First-principles data

At the LAK on r2SCAN geometries level, a Zn atom (bonded to 4 O; to 5 O without the defect; 2.05 Å from the defect) at an O vacancy (charge +2; the missing O was bonded to 2 In and 1 Zn; nearest metals Zn at 2.0 Å, In at 2.4 Å, In at 2.5 Å, In at 3.4 Å and In at 3.5 Å) in amorphous In-Ga-Zn oxide (In:Ga:Zn = 5:1:3) (remark: such values missed their lab check; a learned potential made the glass) shows a zinc-67 quadrupolar coupling C_Q of -19.0 MHz.